Calculations on the reaction Mo(N(CH3)2)2* + H* → Mo(N(CH3)2)* + HN(CH3)2* on Si-terminated hexagonal MoSi2(10-11) with RPBE//rev-vdW-DF2 (remark: a lower path, on which other bonds change too, may exist) yield a transition-state energy relative to the separately adsorbed reactants of 1.34 eV.
Calculations on *SiHF₃ → *SiHF₂ + *F on CoSi₂(111) (Si-terminated) with harmonic transition-state theory on RPBE//rev-vdW-DF2 yield a log10(kf/s⁻¹) at 200 °C of -1.0, a log10(kf/s⁻¹) at 300 °C of 1.2, a log10(kf/s⁻¹) at 400 °C of 2.8, a log₁₀(k_−1/s⁻¹), reverse step, per site with θ = 1 for each reacting adsorbate, T = 300 °C of 1.9 and a log10 γ at 300 °C, γ = reaction probability per gas-surface collision of -14.9.